Simulation summary

Calculations on initially clean Al(111) after adsorption of 14.5 Br atoms per nm² (0.83 nm² surface cell) with r2SCAN+rVV10 (remark: a rebuilt layer, which a real surface needn't reach; from a provisional projection) yield an average back-bond ICOHP to Al before surface modification (bonds that stay intact, surface Al that receives 1 added Br) of -1.92 eV and a mean ICOHP per intact Al–Al back bond in the modified surface, surface Al carrying 1 added Br of -2.03 eV.